{"compound": "Y8Ni2Pd", "space_group": "C2/m, monoclinic", "method": "r2SCAN", "zz component of the Ni electric-field-gradient tensor in its principal axis system [×10²¹ V/m²]": -3.79, "asymmetry parameter η of the Ni EFG tensor": 0.91, "absolute value of eQV_zz/h at the nickel nucleus [MHz]": 14.8, "max. NQR freq. (Ni) [MHz]": 8.38, "zz component of the Pd electric-field-gradient tensor in its principal axis system [×10²¹ V/m²]": -2.06, "asymmetry parameter η of the Pd EFG tensor": 0.76}
{"compound": "Ba3GeO5", "space_group": "P4/ncc, tetragonal", "method": "r2SCAN", "zz component of the Ge electric-field-gradient tensor in its principal axis system [×10²¹ V/m²]": -2.65, "asymmetry parameter η of the Ge EFG tensor": 0.00, "absolute value of eQV_zz/h at the germanium nucleus [MHz]": 12.6, "max. NQR freq. (Ge) [MHz]": 2.09}
{"compound": "C21H13CdNO4", "space_group": "P-1, triclinic", "method": "r2SCAN+rVV10", "zz component of the N electric-field-gradient tensor in its principal axis system [×10²¹ V/m²]": -6.02, "asymmetry parameter η of the N EFG tensor": 0.04, "absolute value of eQV_zz/h at the nitrogen nucleus [MHz]": 2.98, "max. NQR freq. (N) [MHz]": 2.26, "zz component of the Cd electric-field-gradient tensor in its principal axis system [×10²¹ V/m²]": 9.87, "asymmetry parameter η of the Cd EFG tensor": 0.78}
{"compound": "KAg2ZnF5", "space_group": "Immm, orthorhombic", "method": "r2SCAN", "zz component of the Zn electric-field-gradient tensor in its principal axis system [×10²¹ V/m²]": 0.54, "asymmetry parameter η of the Zn EFG tensor": 0.30, "absolute value of eQV_zz/h at the zinc nucleus [MHz]": 1.58, "max. NQR freq. (Zn) [MHz]": 0.465}
{"compound": "C5H3Cl2HgI2N", "space_group": "C2/c, monoclinic", "method": "r2SCAN+rVV10", "zz component of the N electric-field-gradient tensor in its principal axis system [×10²¹ V/m²]": -7.40, "asymmetry parameter η of the N EFG tensor": 0.26, "absolute value of eQV_zz/h at the nitrogen nucleus [MHz]": 3.66, "max. NQR freq. (N) [MHz]": 2.98}
{"compound": "Ca4Zn3F14", "space_group": "P-62m, hexagonal", "method": "r2SCAN", "zz component of the Zn electric-field-gradient tensor in its principal axis system [×10²¹ V/m²]": 7.77, "asymmetry parameter η of the Zn EFG tensor": 0.12, "absolute value of eQV_zz/h at the zinc nucleus [MHz]": 22.9, "max. NQR freq. (Zn) [MHz]": 6.86}
{"compound": "K3ZnB5O10", "space_group": "P21/c, monoclinic", "method": "r2SCAN", "zz component of the Zn electric-field-gradient tensor in its principal axis system [×10²¹ V/m²]": 2.65, "asymmetry parameter η of the Zn EFG tensor": 0.77, "absolute value of eQV_zz/h at the zinc nucleus [MHz]": 7.80, "max. NQR freq. (Zn) [MHz]": 2.14}
{"compound": "Ir2VAl", "space_group": "P4/mmm, tetragonal", "method": "r2SCAN", "zz component of the V electric-field-gradient tensor in its principal axis system [×10²¹ V/m²]": 0.70, "asymmetry parameter η of the V EFG tensor": 0.35, "absolute value of eQV_zz/h at the vanadium nucleus [MHz]": 0.881, "max. NQR freq. (V) [MHz]": 0.186, "zz component of the Al electric-field-gradient tensor in its principal axis system [×10²¹ V/m²]": -0.49, "asymmetry parameter η of the Al EFG tensor": 0.02}
{"compound": "Y2MnCo3Ge4", "space_group": "P-4m2, tetragonal", "method": "r2SCAN", "zz component of the Y electric-field-gradient tensor in its principal axis system [×10²¹ V/m²]": 2.69, "asymmetry parameter η of the Y EFG tensor": 0.20, "zz component of the Mn electric-field-gradient tensor in its principal axis system [×10²¹ V/m²]": 0.33, "asymmetry parameter η of the Mn EFG tensor": 0.00, "absolute value of eQV_zz/h at the manganese nucleus [MHz]": 2.62, "max. NQR freq. (Mn) [MHz]": 0.786}
{"compound": "Sn2SCl2", "space_group": "P21/m, monoclinic", "method": "r2SCAN+rVV10", "zz component of the S electric-field-gradient tensor in its principal axis system [×10²¹ V/m²]": -2.78, "asymmetry parameter η of the S EFG tensor": 0.98, "absolute value of eQV_zz/h at the sulfur nucleus [MHz]": 4.67, "max. NQR freq. (S) [MHz]": 2.68}
{"compound": "Sr2Ag7Al3", "space_group": "P2/m, monoclinic", "method": "r2SCAN", "zz component of the Sr electric-field-gradient tensor in its principal axis system [×10²¹ V/m²]": 3.70, "asymmetry parameter η of the Sr EFG tensor": 0.36, "absolute value of eQV_zz/h at the strontium nucleus [MHz]": 27.3, "max. NQR freq. (Sr) [MHz]": 4.50}
{"compound": "Ti4CuZn5", "space_group": "P4/mmm, tetragonal", "method": "r2SCAN", "zz component of the Cu electric-field-gradient tensor in its principal axis system [×10²¹ V/m²]": 0.73, "asymmetry parameter η of the Cu EFG tensor": 0.00, "absolute value of eQV_zz/h at the copper nucleus [MHz]": 3.86, "max. NQR freq. (Cu) [MHz]": 1.93}